Computed values

At the r²SCAN level, In2O7Te2 (C2/c, No. 15) shows an electron density of states mass of 2.0 m_e, an effective density of conduction states at 300 K of 6.9e+19 per cm³, a distance to the next conduction band of 0.00 eV, a hole mass of 2.2 m_e, a hole density of states mass of 2.1 m_e and an effective density of valence states at 300 K of 7.9e+19 per cm³.

At the r2SCAN+rVV10 level, HgTlKS2 (P2/c, No. 13) shows an electron density of states mass of 0.52 m_e, an effective density of conduction states at 300 K of 9.4e+18 per cm³, a distance to the next conduction band of 0.45 eV, a hole mass of 0.77 m_e, a hole density of states mass of 1.1 m_e and an effective density of valence states at 300 K of 2.7e+19 per cm³.

According to r2SCAN+rVV10, C19H11Cl2MnN3 (P-1) has an electron density of states mass of 3.8 m_e, an effective density of conduction states at 300 K of 1.8e+20 per cm³, a distance to the next conduction band of its spin of 0.14 eV, a distance to the conduction bottom of the other spin of 0.09 eV, a hole density of states mass of 10 m_e and an effective density of valence states at 300 K of 8.4e+20 per cm³.

According to r²SCAN, PuCe4S10 (I4/m, No. 87) has an electron density of states mass of 23 m_e, an effective density of conduction states at 300 K of 2.7e+21 per cm³, a distance to the next conduction band of its spin of 0.00 eV, a hole mass of 1.1 m_e, a hole density of states mass of 4.0 m_e and an effective density of valence states at 300 K of 2e+20 per cm³.

At the r²SCAN level, CrMgSr2N4 (Pmmn, No. 59) shows an electron density of states mass of 2.1 m_e, an effective density of conduction states at 300 K of 7.4e+19 per cm³, a distance to the next conduction band of 0.69 eV, a hole mass of 2.1 m_e, a hole density of states mass of 2.1 m_e and an effective density of valence states at 300 K of 7.6e+19 per cm³.

At the r²SCAN level, NaTaB2O6 (R-3, No. 148) shows an electron density of states mass of 1.5 m_e, an effective density of conduction states at 300 K of 4.8e+19 per cm³, a distance to the next conduction band of 0.37 eV, a hole mass of 2.3 m_e, a hole density of states mass of 8.9 m_e and an effective density of valence states at 300 K of 6.7e+20 per cm³.

At the r²SCAN level, Li2C2O4 (P21/c, No. 14) shows an electron density of states mass of 7.3 m_e, an effective density of conduction states at 300 K of 5e+20 per cm³, a distance to the next conduction band of 0.00 eV, a hole mass of 4.1 m_e, a hole density of states mass of 17 m_e and an effective density of valence states at 300 K of 1.7e+21 per cm³.

According to r²SCAN, SrRuO3 (Cmcm) has an electron density of states mass of 3.5 m_e, an effective density of conduction states at 300 K of 1.7e+20 per cm³, a distance to the next conduction band of its spin of 0.00 eV, a hole mass of 2.1 m_e, a hole density of states mass of 17 m_e and an effective density of valence states at 300 K of 1.7e+21 per cm³.

At the r²SCAN level, AlBa3N3 (P21/c, No. 14) shows an electron density of states mass of 4.2 m_e, an effective density of conduction states at 300 K of 2.2e+20 per cm³, a distance to the next conduction band of 0.00 eV, a hole mass of 1.9 m_e, a hole density of states mass of 3.0 m_e and an effective density of valence states at 300 K of 1.3e+20 per cm³.

According to r²SCAN, BaLiBS3 (P21/c, No. 14) has an electron density of states mass of 0.81 m_e, an effective density of conduction states at 300 K of 1.8e+19 per cm³, a distance to the next conduction band of 0.29 eV, a hole mass of 1.2 m_e, a hole density of states mass of 1.7 m_e and an effective density of valence states at 300 K of 5.4e+19 per cm³.

At the r2SCAN+rVV10 level, PuCe2Rb3Se6 (C2/m, No. 12) shows an electron density of states mass of 12 m_e, an effective density of conduction states at 300 K of 1e+21 per cm³, a distance to the next conduction band of its spin of 0.06 eV, a distance to the conduction bottom of the other spin of 0.79 eV, a hole density of states mass of 16 m_e and an effective density of valence states at 300 K of 1.5e+21 per cm³.

At the r2SCAN+rVV10 level, AlSiPo (R-3m, No. 166) shows an electron density of states mass of 1.9 m_e, an effective density of conduction states at 300 K of 6.5e+19 per cm³, a distance to the next conduction band of 0.02 eV, a hole mass of 0.30 m_e, a hole density of states mass of 0.46 m_e and an effective density of valence states at 300 K of 7.8e+18 per cm³.

At the r²SCAN level, Fe2Sm2O3Se2 (I4/mmm, No. 139) shows an electron density of states mass of 9.7 m_e, an effective density of conduction states at 300 K of 7.6e+20 per cm³, a distance to the next conduction band of its spin of 0.40 eV, a hole mass of 5.1 m_e, a hole density of states mass of 6.1 m_e and an effective density of valence states at 300 K of 3.8e+20 per cm³.

At the r²SCAN level, MgCuF5 (Immm, No. 71) shows an electron density of states mass of 7.0 m_e, an effective density of conduction states at 300 K of 4.6e+20 per cm³, a distance to the next conduction band of its spin of 0.07 eV, a hole mass of 3.9 m_e, a hole density of states mass of 11 m_e and an effective density of valence states at 300 K of 8.9e+20 per cm³.

At the r2SCAN+rVV10 level, Sr11P10 (Immm, No. 71) shows an electron density of states mass of 1.9 m_e, an effective density of conduction states at 300 K of 6.4e+19 per cm³, a distance to the next conduction band of 0.43 eV, a hole mass of 0.36 m_e, a hole density of states mass of 0.41 m_e and an effective density of valence states at 300 K of 6.5e+18 per cm³.

At the r2SCAN+U level, Li4CoHfO6 (C2) shows an electron density of states mass of 4.7 m_e, an effective density of conduction states at 300 K of 2.6e+20 per cm³, a distance to the next conduction band of its spin of 0.05 eV, a hole mass of 5.4 m_e, a hole density of states mass of 6.6 m_e and an effective density of valence states at 300 K of 4.2e+20 per cm³.

According to r2SCAN+U, FeCsAsF6 (C2, No. 5) has an electron density of states mass of 1.3 m_e, an effective density of conduction states at 300 K of 3.5e+19 per cm³, a distance to the next conduction band of its spin of 0.38 eV, a distance to the conduction bottom of the other spin of 0.04 eV, a hole density of states mass of 31 m_e and an effective density of valence states at 300 K of 4.3e+21 per cm³.

According to r2SCAN+rVV10, Pm2NdK3Te6 (C2/m, No. 12) has an electron density of states mass of 1.3 m_e, an effective density of conduction states at 300 K of 3.7e+19 per cm³, a distance to the next conduction band of 0.26 eV, a hole mass of 0.54 m_e, a hole density of states mass of 1.0 m_e and an effective density of valence states at 300 K of 2.6e+19 per cm³.

At the r2SCAN+rVV10 level, BaSb2Se4 (P21/c) shows an electron density of states mass of 1.3 m_e, an effective density of conduction states at 300 K of 3.6e+19 per cm³, a distance to the next conduction band of 0.00 eV, a hole mass of 1.3 m_e, a hole density of states mass of 2.4 m_e and an effective density of valence states at 300 K of 9.3e+19 per cm³.

At the r²SCAN level, AuBiOTe (P4/nmm, No. 129) shows an electron density of states mass of 0.33 m_e, an effective density of conduction states at 300 K of 4.7e+18 per cm³, a distance to the next conduction band of 0.13 eV, a hole mass of 0.41 m_e, a hole density of states mass of 1.8 m_e and an effective density of valence states at 300 K of 6.2e+19 per cm³.

At the r²SCAN level, MoAgTlO4 (P21/m, No. 11) shows an electron density of states mass of 1.8 m_e, an effective density of conduction states at 300 K of 6e+19 per cm³, a distance to the next conduction band of 0.21 eV, a hole mass of 1.6 m_e, a hole density of states mass of 2.8 m_e and an effective density of valence states at 300 K of 1.2e+20 per cm³.

According to r2SCAN+rVV10, CuK3Rb2As2 (P63/mmc, No. 194) has an electron density of states mass of 0.27 m_e, an effective density of conduction states at 300 K of 3.5e+18 per cm³, a distance to the next conduction band of 0.83 eV, a hole mass of 3.1 m_e, a hole density of states mass of 8.3 m_e and an effective density of valence states at 300 K of 6e+20 per cm³.

According to r²SCAN, CmHSe (P-6m2, No. 187) has an electron density of states mass of 0.47 m_e, an effective density of conduction states at 300 K of 8.1e+18 per cm³, a distance to the next conduction band of its spin of 0.44 eV, a hole mass of 0.40 m_e, a hole density of states mass of 0.51 m_e and an effective density of valence states at 300 K of 9.1e+18 per cm³.

According to r2SCAN+U, CaMo2O10P2 (C2/c, No. 15) has an electron density of states mass of 5.3 m_e, an effective density of conduction states at 300 K of 3e+20 per cm³, a distance to the next conduction band of its spin of 0.08 eV, a hole mass of 0.71 m_e, a hole density of states mass of 3.9 m_e and an effective density of valence states at 300 K of 1.9e+20 per cm³.